First-principles data

[optB88-vdW//rev-vdW-DF2] SiH2Cl2* ⟶ SiHCl2* + H* dissociation on the mixed Ru/Si-terminated (110) facet of RuSi (CsCl type) (remark: the same calculation in rev-vdW-DF2 missed its lab check; it probably has a faster way to split): forward activation barrier from the adsorbed reactant = 0.28 eV, saddle-point energy with respect to the gaseous reactant = -1.23 eV
[HSE] As3≡Ga• dangling bond near the HfO2/GaAs(110) interface, 0.9 Å into GaAs from interface 1 (top (110) face of GaAs, in contact with HfO2) (remark: one site in one model; this method failed its lab check on Si and SiC): thermodynamic charge transition level ε(+1/0) referenced to the GaAs valence band maximum = 1.03 eV, thermodynamic charge transition level ε(0/-1) referenced to the GaAs valence band maximum = 1.08 eV
[PBEsol on HSE06 geometries] HfO2/SiO2 dielectric stack on the (001) surface of Si0.75Ge0.25 constrained in plane to the Si lattice constant, model's only Si atom bonded to two Ge, one H and one O in the Si0.75Ge0.25 in a stack (remark: atoms' shifts narrowly missed their lab check; one small model of the interface; the alloy is an ordered stand-in; the frozen core made Si's shifts 12% too large in test molecules): initial-state Si 2p binding-energy shift (relative to the mean line inside the Si0.75Ge0.25) = 0.40 eV
[HSE] Be-substituted polar orthorhombic ZrO2 with Be on 3.12% of cation sites and 1.56% of the O sites vacant to compensate it, σ = 0, Zr31BeO63 SQS (one configuration), monodomain, direction 1 = longest axis, direction 3 = +P defined from the fluorite structure (remark: not checked against measurements): C11 = 319 GPa, C22 = 369 GPa, C33 = 362 GPa, C23 = 111 GPa, C13 = 98 GPa, C12 = 128 GPa
[ωB97M-V without VV10//ωB97X-D3(BJ)] gaseous TaHCl2, name: dichlorohydridotantalum (remark: not checked against measurements): average static electronic dipole polarizability = 10.9 Å³
[r2SCAN on r2SCAN+rVV10 geometries] free-standing (100) slab of tetragonal (P42/nmc) Hf0.5Zr0.5O2 with 8 cation layers, orientation referred to a 3.6 Å × 3.6 Å × 5.2 Å cell, cation planes alternately Hf and Zr, 2 surface O per 37 Å² on each face replaced with 2 F apiece (remark: not checked against measurements; it may have no barrier to the lower form; rough, as the bare film leaves this phase; only metastable): ΔE per O → 2 F exchange vs. the bare slab (HF in, H2O out, negative if favorable) = -2.095 eV
[RPBE//r2SCAN+rVV10] pristine GaN(10-10), etch step CH2F2(g) → CH2F (on 1 N) + F (on 1 Ga) (CH2F2 breaking its C-F bond), supercell cross-section 0.99 nm² (remark: not checked against measurements): adsorption energy E_ads before reaction (negative = exothermic) = 0.04 eV, product energy relative to the separated reactants = -1.79 eV
[rev-vdW-DF2] BuSH adsorbed on bare RuO2(110), coverage 0.85 per nm², reacted: split into C4H9S (on Ru) and H (on O), 1 S-H bond opened (remark: the same calculation in r2SCAN+rVV10 missed its lab check; other products may be lower): E_ads for reactive adsorption from the gas phase (negative if exothermic) = -2.65 eV
[DD-RSH-CAM] B-Ta2O5 (#15), Ta-site Pt: full width at half maximum of the emission band at 300 K for electron capture at charge 0 = 0.74 eV
[rev-vdW-DF2//PBE0-D3(BJ)] gas-phase reaction MoF6 → MoF5 + F: reaction enthalpy ΔrH at T = 298 K = 444.2 kJ/mol
[GGA-PBEsol] clean 2×1-reconstructed Ge(001) surface, band of the rock of SiH2 bonded to Ge and Si (mixed with the rock of SiH3 bonded to Si; one mode per cell) at the reacting site after the step Si2H6(g) → Si2H5* + H* (at neighbouring atoms of two dimers in one row (bare Ge and bare Ge)), supercell cross-section 2.6 nm² (remark: not checked against measurements; the product may have lower forms; rough, from few k-points): sum of the two in-plane components of the infrared intensity per cell = 3.6 km/mol
[optB88-vdW on rev-vdW-DF2 geometries] bare W(110), ordered monolayer of the phosphonic acid C4H11O3P (R-PO(OH)2 → RPO3* + H2, R = butyl), 3.54 molecules per nm², 1 per cell (remark: not checked against measurements; noisy by about 0.05 eV): bare-substrate work function = 5.06 eV
[harmonic transition-state theory on r2SCAN+rVV10//rev-vdW-DF2] reaction N2H4* → 2 NH2* on Mo(110) precovered with 1.7 PhEt per nm², 1.75 nm² cell, PhEt: ethylbenzene (remark: the same calculation in rev-vdW-DF2 missed its lab check on clean surfaces' barriers; the search may have missed a lower arrangement of the layer; any barrier to entering the layer is left out): log₁₀ of the reaction probability per gas-surface collision at 300 °C, without blocking by the layer = 0.0
[r²SCAN] an O vacancy with added N near the interface of amorphous Al2O3 on amorphous InGaZn4O7, 2.2 Å into the amorphous InGaZn4O7 from interface 1 (remark: one site in one model; a metastable level in HSE06; the glass itself may hold the carrier; the same calculation in HSE06 missed its lab check): +1/0 CTL referenced to the VBM of amorphous InGaZn4O7 = 0.07 eV
[HISS] 4H-SiC, Si-site Cu, at a hexagonal (h) Si lattice site, total spin moment 1 μB in the -2 charge state and 0 μB in the -3 charge state (remark: such values missed their lab check): structural relaxation energy of the q = -2 state from the atomic positions of the q = -3 state = 0.29 eV, S (q = -2, from the q = -3 geometry) = 3.3, effective vibrational quantum ħΩ at charge -2 along the generalized coordinate Q between charge states -2 and -3 = 78 meV, structural relaxation energy of the q = -3 state from the atomic positions of the q = -2 state = 0.29 eV, S (q = -3, from the q = -2 geometry) = 3.3, effective vibrational quantum ħΩ at charge -3 along the generalized coordinate Q between charge states -2 and -3 = 79 meV
[RPBE ΔSCF on r2SCAN+rVV10 geometries] bare Pnma-NiSi(010) (shortest cell edge along b), Br atom (bonded to Si of the surface) of reacted HBr (split into Br (on Si) and H (on Si)), adsorbate coverage of 0.89 per nm² (remark: not checked against measurements; the thin slab distorts; the surface is metastable, as it has a lower form; other products may be lower): Br 3d5/2 BE shift (after adding the work function of the surface without adsorbates, reference: Br attached to H in HBr vapor) = -3.96 eV